- Ga-1212 Sr<sub>2</sub>EuCu<sub>2</sub>GaO<sub>7</sub>: r2SCAN+U site moments (Eu) 6.03 μB
- Y<sub>5</sub>Pt<sub>2</sub>O<sub>12</sub> (C2/m, #12): DFT-r2SCAN site moments (Pt) 0.18 μB
- RbBaMnS<sub>4</sub> (P2<sub>1</sub>/m, #11): r2SCAN+rVV10 site moments (Mn) 1.85 μB
- Ni<sub>4</sub>Al (I4/m, #87): DFT-r2SCAN site moments (Ni) 0.43 μB
- KTl<sub>2</sub>CeBr<sub>6</sub> (P2<sub>1</sub>/c, #14): r2SCAN+U site moments (Ce) 1.01 μB
- K<sub>5</sub>NaCe<sub>2</sub>(SO<sub>4</sub>)<sub>6</sub> (C2/m, #12): r2SCAN+U site moments (Ce) 0.96 μB
- La<sub>2</sub>Pu<sub>2</sub>O<sub>7</sub> (Fd-3m, #227): r2SCAN+U site moments (Pu) 3.57 μB
- La<sub>2</sub>ZnIn (Fm-3m, #225): DFT-r2SCAN site moments (La) 0.15 μB, site moments (Zn) 0.08 μB, site moments (In) -0.05 μB